{"formula": "orthorhombic GeSiO4", "sg": "Cmmm", "case": "+0.8% biaxial strain in the (001) plane", "xc": "rigid-ion Morse (force field)", "V/N [Å³/atom]": 9.0}